First-principles data

Within r2SCAN, Pd6Pt2Bi (C2/m) is found to have a bulk modulus B of 179 GPa. Within r²SCAN+rVV10, Ca₃Sn₂S₇ (No. 173) is found to have a bulk modulus B of 47 GPa. Within r2SCAN, FeNi₄Cu₂ (No. 12) is found to have a bulk modulus B of 195 GPa. MnV₄O₁₂ (No. 1) was studied in r²SCAN+U, where its bulk modulus B equals 89 GPa.